{"formula": "Ti4GaAlN2", "sg": "#187", "case": "O_i⁰ defect, simulation box of 32 atoms", "xc": "DFT (PBEsol)", "DOS near E_F (about ±0.4 eV) [states/eV per atom]": 0.417}
{"formula": "La2ScZrAs4", "sg": "#10", "case": "V_Zr⁰ defect, 32-atom host supercell, chemical potentials taken from the elemental phases", "xc": "rev-vdW-DF2", "remark": "doubtful: it includes the strain energy of another functional's geometry", "formation energy [eV]": 4.6}
{"formula": "AuInTe2(001)", "sg": "#121", "case": "20.7 Å slab", "xc": "HSE06 hybrid DFT", "remark": "doubtful: the cell may not be fully relaxed", "VBM depth below vacuum [eV]": 6.0}
{"formula": "InGa3Se3S", "sg": "Pm", "case": "sheet, 2 layers", "xc": "HSE06+D3", "remark": "doubtful", "EA [eV]": 3.8}
{"formula": "TlBr2I", "sg": "C2/m", "case": "Se substituting for Br, 1 in 16", "xc": "rVV10", "ΔE_sub [eV]": 1.8}
{"formula": "Cu2O", "sg": "#224", "xc": "HISS", "theoretical lowest direct band-gap energy E_dir [eV]": 2.853, "measured": "band gap 2.1 eV (298 K)"}
{"formula": "Ti3SiN2", "sg": "P63/mmc", "case": "neutral O interstitial, 48-atom cell, from the pure elements", "xc": "DFT (PBEsol)", "formation energy [eV]": -2.3}
{"formula": "4H-Ag(11-20)", "case": "5.7 Å slab", "xc": "r²SCAN+D3(BJ)", "specific surface energy [J m⁻²]": 1.5, "measured": "Ag (Fm-3m): mean surface energy 1.14 J/m²"}
{"formula": "WMoSTe2Se", "sg": "#6", "xc": "HSE06+D3", "formation energy referenced to the Pm phases of WMoSSe3 and WMoSTe3 [meV per atom]": 1.063}
{"formula": "Mg3Y3RhCuZn", "sg": "#143", "case": "Rh_Mg⁰ defect, simulation box of 27 atoms", "xc": "r2SCAN meta-GGA", "DOS near E_F (about ±0.4 eV) [states/eV per atom]": 0.707}
{"formula": "Cu5S4", "sg": "#121", "xc": "DFT (PBEsol)", "unit-cell edge length a [Å]": 5.225, "length of lattice vector c [Å]": 10.51}
{"formula": "CdAt2", "sg": "#164", "case": "two-dimensional crystal, 1-layer slab", "xc": "r²SCAN+D3(BJ)", "EA [eV]": 3.7}
{"formula": "LaRhNP", "sg": "#129", "xc": "r2SCAN meta-GGA", "DOS near E_F (about ±0.2 eV) [states/eV per atom]": 0.408}
{"formula": "Pb6CdTe7", "sg": "I4/mmm", "case": "Ag substituting for Pb (site 2 of 3), 1 in 12", "xc": "DFT (PBEsol)", "ΔE_sub [eV]": 1.4}
{"formula": "CuCr5Se8", "sg": "#119", "case": "Co_Cr defect (4-fold site), on 1 of 10 sublattice sites", "xc": "HSE06 hybrid DFT", "DOS near E_F (about ±0.4 eV) [states/eV per atom]": 0.190, "spin polarization near the Fermi level [%]": 67.46, "net spin magnetic moment per cell [μ_B]": 29, "maximum spin magnetic moment on a single atom [μ_B]": 3.492}
{"formula": "GaAl4P2Sb3", "sg": "Cm", "case": "(010) surface, 6.2 Å film", "xc": "r²SCAN+rVV10", "remark": "doubtful: it includes the strain energy of another functional's geometry", "specific surface energy [J m⁻²]": 0.8}
{"formula": "hcp Y", "sg": "P63/mmc", "case": "Ta substituting for Y, 1 in 36", "xc": "TM", "DOS near E_F (about ±0.4 eV) [states/eV per atom]": 1.650}
{"formula": "InAlAsSb", "sg": "#160", "case": "V_As⁰ defect (next to 3 Al and 1 In), 32-atom host supercell, chemical potentials taken from the elemental phases", "xc": "DFT-LDA", "remark": "doubtful: it includes the strain energy of another functional's geometry", "formation energy [eV]": 3.2}
{"formula": "Ca3Mg2Al", "case": "(110)-oriented slab, roughly 11 Å in thickness, outermost Ca sites occupied by Sr", "xc": "r2SCAN meta-GGA", "DOS near E_F (about ±0.2 eV) [states/eV per atom]": 0.760}
{"formula": "La2PtAl(11-20)", "sg": "#160", "case": "9.1 Å slab", "xc": "r²SCAN+rVV10", "workfunction [eV]": 3.3}
{"formula": "InAlNSb", "sg": "#156", "xc": "revTPSS", "DOS near E_F (about ±0.4 eV) [states/eV per atom]": 0.158}
{"formula": "Mg2Sc2Zr", "case": "(001)-oriented slab, ~11 Å thick, indexed on the ordered crystal's axes, outermost Mg replaced by Hg", "xc": "HSE06 hybrid DFT", "DOS near E_F (about ±0.2 eV) [states/eV per atom]": 0.748}
{"formula": "MnAl2Si", "sg": "P63/mmc", "xc": "HSE06 hybrid DFT", "DOS near E_F (about ±0.4 eV) [states/eV per atom]": 0.314}
{"formula": "LiScPdGe", "sg": "F-43m", "xc": "HSE06 hybrid DFT", "theoretical electronic band gap [eV]": 0.8}
{"formula": "Zn12In", "sg": "#139", "xc": "PET-OMat-S (machine-learned potential)", "remark": "doubtful: it relaxed to a cell whose proportions differ from the given one's by over 8%", "VRH shear modulus G [GPa]": 10.57, "Hill-averaged Young's modulus [GPa]": 29.95, "elastic modulus C11 [GPa]": 79.68, "elastic modulus C12 [GPa]": 52.55, "elastic modulus C13 [GPa]": 52.89, "elastic modulus C33 [GPa]": 67.19}
{"formula": "Rb2NiSb2", "sg": "Cmcm", "case": "(100) surface, 14.7 Å film", "xc": "r²SCAN+rVV10", "EA [eV]": 2.5}
{"formula": "Rh2InP", "sg": "#59", "xc": "PET-OMAD-S (machine-learned potential)", "lowest optical phonon frequency at Γ (imaginary shown as negative) [1/cm]": 84.69}
{"formula": "YAuBi2", "sg": "#123", "case": "V_Au⁰ defect, simulation box of 32 atoms", "xc": "r²SCAN+rVV10", "DOS near E_F (about ±0.4 eV) [states/eV per atom]": 0.449}
{"formula": "Ta2Ru5As", "sg": "#55", "xc": "r²SCAN+D3(BJ)-ATM", "theoretical electronic band gap [eV]": 0.0}
{"formula": "Nb3MoCo8", "sg": "#156", "xc": "SCAN+rVV10", "DOS near E_F (about ±0.4 eV) [states/eV per atom]": 1.174, "spin polarization near the Fermi level [%]": -19.85, "maximum spin magnetic moment on a single atom [μ_B]": 1.753}
{"formula": "Ga2BAs2Sb", "sg": "#44", "xc": "r²SCAN-L", "electron effective mass m* [m_e]": 0.18}
{"formula": "SrIr4Zn8", "sg": "#12", "case": "V_Ir⁰ defect, 26-atom host supercell, chemical potentials taken from the elemental phases", "xc": "PET-OMat-S (machine-learned potential)", "formation energy [eV]": 1.4}